When the neutral point defect Cu_Po in Ba2CuPoO6 (No. 225) (40-atom cell) is calculated with MS-B86bl, the density of states N(E) averaged over approximately EF ± 0.4 eV is 0.317 states/eV per atom. We ran r²SCAN on the neutral point defect V_Ge in ScGeSe (No. 129) (24-atom cell) (remark: doubtful) and found that its density of states N(E) averaged over approximately EF ± 0.4 eV is 0.371 states/eV per atom.